Calculated properties

Formula & Symmetry & System & Theory & Remark & Calculated E_gap [eV] \\
\hline
FeC6Ge2N6 & P-3, No. 147 & - & vdW-DF-C09 & doubtful: the cell's symmetry or starting geometry may have kept it from a lower structure & 3.60 \\
C4Cl6Ge2O4Ru & P2_1/c, No. 14 & - & HSEsol & - & 4.34 \\
α-tetrathiafulvalene (C6H4S4) & P2_1/c, No. 14 & +1% biaxial strain in the (001) plane & r2SCANh & - & 2.14 \\
Co2YAs2 & I4/mmm, No. 139 & - & HSE12s & - & 0.00 \\
MoWTa2Se8 & P-6m2, No. 187 & -0.8% uniaxial strain along [11-20] & HSE06+D3(BJ) & - & 0.00 \\
Mg3BeTe4 & P-4m2, No. 115 & - & DFT (PBEsol) & - & 2.29 \\
ZnGa3AsTe4 & P1 & on the lattice of ZnIn3AsTe4 & r2SCANh & - & 1.26 \\
Na2CsP & Pmmn, No. 59 & - & SCAN+rVV10 & - & 0.74 \\
Mn4MgS4Te & I-4m2, No. 119 & - & DFT (PBEsol) & - & 0.00 \\
C8H32B6CrO2 & P2_1/c, No. 14 & at 3 GPa & r2SCAN+rVV10 & not the ground state; doubtful: the run may have ended in a false, metastable or unconverged electronic or spin state & 1.75 \\
NbMoSeTe3 & P3m1, No. 156 & - & hybrid DFT (HSE06) & - & 0.00 \\
Sn3TiS4Se4 & Pm, No. 6 & -1.5% uniaxial strain along [010] & rev-vdW-DF2 & - & 0.00 \\